According to r2SCAN, ordered CuI0.5Cl0.5 in #122 has a valence-band separation Ev1 − Ev2 of 0.00 eV. According to r2SCAN, apatite-type NaSr3YP3O12F in #147 has a valence-band separation Ev1 − Ev2 of 0.00 eV. According to r2SCAN, MgCd(NO2)4·2H2O in #15 has a valence-band separation Ev1 − Ev2 of 0.00 eV. At the r2SCAN level, InY2Rb3O6 in #12 shows a valence-band separation Ev1 − Ev2 of 0.02 eV. At the r2SCAN level, BiY3O7 in #63 shows a valence-band separation Ev1 − Ev2 of 0.05 eV. At the r2SCAN+rVV10 level, ScHoK2Te4 in #10 shows a valence-band separation Ev1 − Ev2 of 0.00 eV. According to r2SCAN, GaInZnO4 in #160 has a valence-band separation Ev1 − Ev2 of 0.00 eV. At the r2SCAN+rVV10 level, SnSb4Se7 in #164 shows a valence-band separation Ev1 − Ev2 of 0.31 eV.